First-principles data

[r²SCAN] Ir5Pt4 (I4/mmm): formation energy from the elements = 0.08 eV atom⁻¹
[r2SCAN+rVV10] Sc2GeTe4 (#12): shear elastic modulus = 29 GPa, modulus of elasticity in tension = 69 GPa
[r²SCAN] Ti4CO5 (C2/m): mean interband contribution to Im ε between 800 and 2500 nm = 8.6, average C_abs/V of a small sphere in water (λ = 700–1350 nm) = 16.2 μm² per μm³, average C_abs/V of a small sphere in water (λ = 400–700 nm) = 12.2 μm² per μm³
[HSE06, with r2SCAN's spin-orbit correction] Ca2CeO4 (#55): computed photodiode E_g = 4.05 eV